Computed values

compound & space group & system & theory & result \\
\hline
TiPt2Cu & P4/mmm & (110) surface, 11.4 Å film & optB88-vdW & density of electronic states g(E) within roughly 0.2 eV on either side of the Fermi level 0.399 states/eV per atom \\
Pd$_{9}$MnNb$_{2}$ & P4/mmm & neutral Nb on the Pd site ($\mathrm{Nb_{Pd}}$) (site 4 of 4), supercell size: 24 atoms & r2SCAN & density of electronic states g(E) within roughly 0.4 eV on either side of the Fermi level 0.519 states/eV per atom; electron spin polarization in an energy window around E$_{F}$ 8.53 %; total magnetic moment per cell 9.214 μ_B; maximum local spin moment 4.309 μ_B \\